DFT results

Compound	Case	Functional	Remark	O 1s core ionization energy (relative to the vacuum level of the surface with no adsorbate, calibrated using one experimental peak) [eV]	O 1s CLS relative to the substrate component [eV]	O 1s BE shift from the substrate line (initial-state part only) [eV]	Core-hole screening contribution to the O 1s BE shift relative to the substrate signal [eV]
α-cristobalite SiO2(101) slab with single (Q3) silanols at a coverage of 4.9 nm⁻²	surface O atom (bonded to Si, and to Hf of the adsorbate; 0.3 Å below the adsorbate-free surface's top heavy atom) beside the adsorbed product of the step O-Hf(C5H5)(NMe2)2* + H2O2 → O-Hf(C5H5)(NMe2)(OOH)* + HNMe2 (earlier: HfCp(NMe2)3 binds at O-H and loses NMe2 as HNMe2), surface coverage 0.61 nm⁻²	r2SCAN ΔSCF on r2SCAN+rVV10 geometries	its lab check passed, but had no case like this; the product may have lower forms	536.43	-1.54	-0.85	-0.69